With PET-MAD-S 1.6 (machine-learned potential), we obtain for TiTaNb4N6 [P-6m2] a B_0 of 246 GPa.

Calculations on PdCo2Sn4 [R-3m] with GGA-PBEsol yield a B_0 of 121 GPa.

With r2SCAN meta-GGA, we obtain for Ca2AsP7 [P1] a B_0 of 51 GPa.

Calculations on YRhPdIn [F-43m] with GGA-PBEsol yield a B_0 of 131 GPa.